DFT results

Formula; Symmetry; System; Method; Volume per atom [A^3/atom]
CsSnF2Br; Cm; -; LDA; 26.5
tetragonal Zn₅Cu₄ intermetallic; I4/mmm, #139; at 16 GPa; SevenNet-l3i5 (machine-learned potential); 11.9
tetragonal Ru₄Ca₂Sr₂SiGe₃; I4mm, #107; -; PBEsol; 21.3
Pt2SnSiS2; P21; -; PET-MAD-S 1.6 (machine-learned potential); 18.0
SrGeF6; R-3m; -; r2SCAN; 12.4
HfPtCu2; P4/mmm; -; r2SCAN; 15.0
orthorhombic Ag₂ZnGa intermetallic; Fmmm, #69; -; HSE06; 16.6
LaPdGeN; P4/nmm; -; optPBE-vdW; 18.0
tetragonal B₇N₅P₂; I4̄m2, #119; at 10 GPa; r2SCAN; 7.2
tetragonal RhAl₂In intermetallic; I4̄m2, #119; -; PBEsol; 15.9
In2Ga2AlN5; R3m; -; PBEsol; 12.8
HfZrCB; P4/mmm; -; PET-OMAD-S (machine-learned potential); 13.2